Computed values

Al₄Cu₃Ru [P4/mmm], Ga at the Al position, site fraction 1/16
functional: MACE-MPA-0 (machine-learned potential)
substitution energy: 0.53 eV

PdCo₈S₈ [I4/mmm], Zn at the Co position, site fraction 1/16
functional: PBEsol
substitution energy: 1.39 eV

Zn₂Hg₂CdTe₅ [P1], Li at the Zn position (site 2 of 2), site fraction 1/6
functional: TM
remark: doubtful: it includes the strain energy of another functional's geometry
substitution energy: -0.70 eV

Mn2FeTaO6 [R3], Ag substituting for Mn (site 1 of 2), 1 in 8
functional: PBEsol
substitution energy: 1.98 eV

V7Rh [Im-3m], Pt substituting for Rh, 1 in 4
functional: TM
remark: doubtful: it includes the strain energy of another functional's geometry
substitution energy: -0.40 eV

1T-TiTe2 [P-3m1], Cl substituting for Te, 1 in 18
functional: rev-vdW-DF2
substitution energy: -1.18 eV

Y4Ge7 [P21], Sb substituting for Ge (site 2 of 7), 1 in 28
functional: r2SCAN
remark: doubtful: the cells may differ in a second way, such as a distortion that only some of them made, so their differences needn't come from the stated change
substitution energy: 0.22 eV

InMoNb₁₄ [P4/mmm], Ta at the Nb position (site 2 of 5), site fraction 1/28
functional: LDA
remark: doubtful: it includes the strain energy of another functional's geometry
substitution energy: 0.03 eV

LaTaGe [P4/nmm], Ga substituting for Ge, 1 in 8
functional: HSE06
remark: doubtful: it includes the strain energy of another functional's geometry
substitution energy: 0.93 eV

Zr2AgS4 [I41/amd], Ta substituting for Zr, 1 in 8
functional: mBEEF
remark: doubtful: it includes the strain energy of another functional's geometry
substitution energy: 2.48 eV

Ru4Rh5 [I4/mmm], Pd substituting for Rh (next to 8 Rh and 4 Ru), 1 in 15
functional: r2SCAN+rVV10
substitution energy: 0.22 eV

Zn₅MgSe₄Te₂ [P31m], As at the Se position (site 1 of 2), site fraction 1/12
functional: PBEsol
substitution energy: 2.09 eV

Zn₄ScCa [F-43m], Ag at the Zn position, site fraction 1/16
functional: r2SCAN+D3(BJ)-ATM+SOC
substitution energy: 0.23 eV

GaPt₃Ba₂ [Pmm2], Ge at the Ga position, site fraction 1/4
functional: r2SCAN+SOC
remark: doubtful: it includes the strain energy of another functional's geometry
substitution energy: 0.01 eV

Pt₃La₂As [Fmmm], P at the As position, site fraction 1/6
functional: r2SCAN+D3(BJ)-ATM
substitution energy: -0.38 eV

Sn₃Pb₃S₄Se₂ [P-1], Au at the Sn position (next to 3 S and 3 Se), site fraction 1/9
functional: LDA
remark: doubtful: it includes the strain energy of another functional's geometry
substitution energy: 2.22 eV